With DFT (PBEsol), we obtain for the band of the Si-N stretch of NH2 bonded to Si (one mode per cell) at the reacting site after the step N-H* + N-HfCl3* → (N)2HfCl2* + HCl (earlier: HfCl4 binds at N-H and loses Cl as HCl) on β-Si3N4(0001) covered with NH2 (6.0 nm⁻²) and NH (6.0 nm⁻²) (1.5 nm² supercell) (remark: such values missed their lab check in r2SCAN+rVV10; another conformer than in r2SCAN+rVV10; the product may have lower forms) a harmonic frequency of 887 cm^-1.
Calculations on a loss peak (mostly the O-H stretch of hydrogen-bonded OH bonded to Si) in the infrared difference spectrum (after less before, reacting groups only, field normal to the surface, 20 cm-1 line width) of the step Ga-O-H* + HfCl4 → Ga-O-HfCl3* + HCl (earlier: GaMe3 binds at O-H and loses Me as CH4, then H2O replaces the grafted group's Me with OH, releasing CH4 (twice)) on α-cristobalite SiO2(101) with 4.9 single silanols per nm² (1.6 nm² cell) with r2SCAN+rVV10 (remark: such values missed their lab check in r2SCAN+rVV10; the product may have lower forms) yield a harmonic frequency of 3551 cm^-1.
Calculations on the band of the C-O stretch of O bonded to C and W (one mode per cell) at the reacting site after the step Mo(CO)6 → Mo(CO)5* + CO* on clean W(110) (1.1 nm² supercell) with r2SCAN+rVV10 (remark: such values missed their lab check in r2SCAN+rVV10; the product may have lower forms) yield a harmonic frequency of 1208 cm^-1.
Calculations on the band of the Si-C stretch of CH3 bonded to Si (mixed with the wag of SiH2 bonded to C and Si; one mode per cell) at the reacting site after the step SiH3CH3(g) → SiH2CH3* + H* (at the two atoms of one dimer (bare Si and bare Si)) on clean Si0.25Ge0.75(001)(2×1) (2.5 nm² supercell) with rev-vdW-DF2 (remark: the product may have lower forms) yield a harmonic frequency of 685 cm^-1.
Calculations on substitutional Si on the Al site adjacent to substitutional B on the Al site in w-aluminum nitride (charge 0, C1 symmetry, local vibrational mode: the 3rd highest of 3, mostly of atoms other than the defect's B and Si, in a phonon gap) with RPBE at r2SCAN's lattice (remark: its lab check passed, but had no case like this) yield a harmonic vibrational frequency of 595 cm^-1.
With DFT (PBEsol), we obtain for the band of the Ge-H stretch of GeH3 bonded to Si (4 modes per cell) at the reacting site after the step Ge2H6(g) → GeH3* + GeH3* (at two top atoms that face each other across a trough (bare Si and bare Si)) on otherwise hydrogen-terminated Si(110) surface (1.3 nm² supercell) (remark: the product may have lower forms) a harmonic freq. (intensity-weighted avg.) of 2066 cm^-1.
Calculations on substitutional Mg on the Ga site adjacent to substitutional Ge on the Ga site in wurtzite gallium nitride (charge 0, C1 symmetry, local vibrational mode: the 2nd highest of 4, in a phonon gap) with RPBE at r2SCAN's lattice (remark: its lab check passed, but had no case like this) yield a harmonic vibrational frequency of 371 cm^-1.
Calculations on a C-on-Si antisite adjacent to substitutional B on the Si site in 3C-silicon carbide (3C polytype, charge +1, Cs symmetry, local vibrational mode: the 6th highest of 6, mostly of atoms other than the defect's C and B, in a phonon gap) with r2SCAN meta-GGA (remark: its lab check passed, but had no case like this; the structure may be metastable in r2SCAN) yield a harmonic vibrational frequency of 670 cm^-1 and a harmonic vibrational frequency with the defect's ¹¹B replaced by ¹⁰B of 672 cm^-1.
With r2SCAN+rVV10, we obtain for the band of the umbrella of CH3 bonded to Si (2 modes per cell) at the reacting site after the step O-H* + O-SiMe2(NMe2)* → (O)2SiMe2* + HNMe2 (earlier: SiMe2(NMe2)2 binds at O-H and loses NMe2 as HNMe2) on surface-hydroxylated α-Al2O3(0001) with bridge-bonded OH at an areal density of 15.3 nm⁻² (1.4 nm² supercell) (remark: such values missed their lab check in r2SCAN+rVV10; the product may have lower forms) a harmonic freq. (intensity-weighted avg.) of 1262 cm^-1 and a harmonic frequency with H replaced by D of 1004 cm^-1.
With rev-vdW-DF2, we obtain for the band of the antisymmetric Rh-C stretch of C bonded to O and three Rh (mixed with the skeletal bend at C bonded to O and three Rh; one mode per cell) at the reacting site after the step Ni(CO)4 → Ni(CO)3* + CO* on bare Rh(111) (1.0 nm² cell) (remark: such values missed their lab check in r2SCAN+rVV10; the product may have lower forms) a harmonic frequency of 303 cm^-1.
With HSE06 at r2SCAN's lattice, we obtain for substitutional N on the O site adjacent to substitutional Hf on the Zr site in m-zirconia (charge +4, at a 3-fold site of O, C1 symmetry, local vibrational mode: the 2nd highest of 2, an asymmetric O-N-O stretch) (remark: its lab check passed, but had no case like this) a harmonic vibrational frequency of 1032 cm^-1.
With PBEsol at r2SCAN's lattice, we obtain for interstitial H next to interstitial H in zinc-blende GaP (F-43m) (charge 0, D2d symmetry, local vibrational mode: the 3rd highest of 3, mainly a rattling of the whole H2 molecule) a vibrational wavenumber in the harmonic approximation using a cell with 64 sites and a single k point of 646 cm^-1.
Calculations on the band of the twist of CH2 bonded to C and Ru (mixed with the rock of CH2 bonded to C and Ru; the higher in wavenumber of 2 such; one mode per cell) at the reacting site after the step Ru(dmbd)(CO)3 → Ru(dmbd)(CO)2* + CO* (dmbd = 2,3-dimethylbutadiene) on clean Mo(110) (1.1 nm² supercell) with DFT (PBEsol) (remark: such values missed their lab check in r2SCAN+rVV10; the product may have lower forms) yield a harmonic frequency of 773 cm^-1.
Calculations on a gain peak (mostly the bend of OH bonded to Si) in the infrared difference spectrum (after less before, reacting groups only, field normal to the surface, 20 cm-1 line width) of the step O-SiH3* + H2O → O-SiH2(OH)* + H2 (earlier: SiH3(NiPr2) binds at O-H and loses NiPr2 as HNiPr2) on amorphous InGaZnO4 with 6.9 OH per nm² (1.2 nm² cell) with r2SCAN+rVV10 (remark: such values missed their lab check in r2SCAN+rVV10; one small patch, and a learned potential made the glass; the product may have lower forms) yield a harmonic frequency of 1213 cm^-1.
Calculations on C on O's site next to F on O's site in bixbyite In2O3 (Ia-3) (charge -1, C1 symmetry, local vibrational mode: the 2nd highest of 3) with RPBE at r2SCAN's lattice (remark: its lab check passed, but had no case like this; may lie within the host's longitudinal optical band) yield a harmonic vibrational frequency of 658 cm^-1.
Calculations on substitutional Sc on the Hf site adjacent to substitutional N on the O site in HZO (Pc) (polar orthorhombic phase, Hf and Zr in alternate (001) planes, charge +3, at a 3-fold site of O, C1 symmetry, local vibrational mode: the highest of 2) with HSE06 at r2SCAN's lattice (remark: its lab check passed, but had no case like this) yield a harmonic vibrational frequency of 1203 cm^-1.
With HSE06 at r2SCAN's lattice, we obtain for substitutional P on the Si site adjacent to substitutional B on the Si site in zircon-type hafnium silicate (charge 0, Cs symmetry, local vibrational mode: the highest of 6) (remark: its lab check passed, but had no case like this; may lie within the host's longitudinal optical band) a harmonic vibrational frequency of 1149 cm^-1.
With r2SCAN+rVV10, we obtain for the band of the symmetric Ru-Si stretch of SiH bonded to three Ru (one mode per cell) at the reacting site after the step SiH3(NiPr2) → SiH3* + NiPr2* on clean Ru(0001) (1.0 nm² supercell) (remark: such values missed their lab check in r2SCAN+rVV10; the product may have lower forms) a harmonic frequency of 411 cm^-1.
With r2SCAN+rVV10, we obtain for a loss peak (mostly the O-H stretch of OH bonded to Hf) in the infrared difference spectrum (after less before, reacting groups only, field normal to the surface, 20 cm-1 line width) of the step O-H* + MoOCl4 → O-MoOCl3* + HCl on hydroxylated monoclinic HfO2(-111) slab carrying 2.3 bridging and 2.3 terminal OH groups per square nanometer (1.3 nm² supercell) (remark: such values missed their lab check in r2SCAN+rVV10; other bonds also changed, which the equation doesn't show; the product may have lower forms) a harmonic frequency of 3809 cm^-1.
With DFT (PBEsol), we obtain for the band of the antisymmetric deformation of CH3 bonded to N (mixed with the umbrella of CH3 bonded to N; the lower in wavenumber of 2 such; one mode per cell) at the reacting site after the step Hf(NMe2)4 → Hf(NMe2)3* + NMe2* on clean Ir(111) (1.0 nm² supercell) (remark: such values missed their lab check in r2SCAN+rVV10; the product may have lower forms) a harmonic frequency of 1309 cm^-1.
With r2SCAN meta-GGA, we obtain for a vacancy of O next to interstitial H in tetragonal SrTiO3 (I4/mcm) (charge +1, Cs but nearly C2v symmetry, local vibrational mode: the 3rd highest of 3, a bend or wag of H across its bonds to Ti and Ti) (remark: the perfect host has unstable modes in r2SCAN; the H fills the vacancy; may lie within the host's longitudinal optical band) a harmonic vibrational frequency of 865 cm^-1 and a vibrational wavenumber in the harmonic approximation using a cell with 70 sites and a single k point of 867 cm^-1.
Calculations on the H interstitial adjacent to substitutional Ge on the Y site in cubic yttrium oxide (Ia-3) (charge +2, C1 symmetry, local vibrational mode: the 3rd highest of 3 found about its light atoms, a bend or wag of H across its bond to O) with HSE06 at r2SCAN's lattice yield a harmonic vibrational frequency of 931 cm^-1.
Calculations on Al on La's site next to a vacancy of O in hexagonal La2O3 (P-3m1) (charge 0, at a 4-fold site of O, C1 but nearly Cs symmetry, local vibrational mode: the 2nd highest of 2) with HSE06 at r2SCAN's lattice (remark: its lab check passed, but had no case like this; may lie within the host's longitudinal optical band) yield a harmonic vibrational frequency of 574 cm^-1.
With RPBE at r2SCAN's lattice, we obtain for Cd on In's site next to N on P's site in zinc-blende InP (F-43m) (charge -1, C3v symmetry, local vibrational mode: the highest of 2, 2-fold degenerate) a vibrational wavenumber in the harmonic approximation using a cell with 64 sites and a single k point of 463 cm^-1.
Calculations on substitutional N on the S site adjacent to substitutional N on the S site in 2H-tungsten disulfide (P6_3/mmc) (2H polytype, at the measured lattice, charge 0, Cs symmetry, local vibrational mode: the highest of 8, shared by the defect's N and N) with DFT (PBEsol) yield a harmonic vibrational frequency of 616 cm^-1.
With PBEsol at r2SCAN's lattice, we obtain for an As monovacancy adjacent to substitutional C on the As site in B3 aluminum arsenide (charge +2, Cs symmetry, local vibrational mode: the 2nd highest of 8) (remark: the structure may be metastable in r2SCAN) a vibrational wavenumber in the harmonic approximation using a cell with 64 sites and a single k point of 623 cm^-1.
With PBEsol at r2SCAN's lattice, we obtain for substitutional Si on the Ga site adjacent to substitutional N on the O site in beta-gallium oxide (charge 0, at a 4-fold site of O and a 4-fold site of Ga, Cs symmetry, local vibrational mode: the 3rd highest of 4) (remark: its lab check passed, but had no case like this; may lie within the host's longitudinal optical band) a harmonic vibrational frequency of 807 cm^-1.
Calculations on a gain peak (mostly the antisymmetric N-C stretch of CH3 bonded to N) in the infrared difference spectrum (after less before, reacting groups only, field normal to the surface, 20 cm-1 line width) of the step O-H* + Hf(NMe2)4 → O-Hf(NMe2)3* + HNMe2 on Si0.5Ge0.5(100) with OH on the Si atom and H on the Ge atom of every dimer, alternating sides along the row (1.2 nm² supercell) with r2SCAN+rVV10 (remark: one random arrangement of the alloy; the product may have lower forms) yield a harmonic frequency of 1182 cm^-1.